Simulation summary

formula  symmetry  functional  theoretical band gap [eV]
rhombohedral silver chromium fluoride Ag3CrF6  R-3c, No. 167  HSE06  3.5